Calculated properties

When the third intermediate in the aqueous cleavage of the Si-Sb bond of SiF3-SbH2 (a cluster model of antimony-doped silicon) by OH⁻ (3 further explicit waters, etchant at 1 mol/L, associative path; at this point: with the bond broken and a new group on the center) is calculated with B3LYP-D4/C-PCM, the Si-Sb distance (bond to the leaving group) is 4.323 Å, the Si-O distance (new bond) is 1.558 Å and the angle between the new bond and the bond to the leaving group is 82 degrees.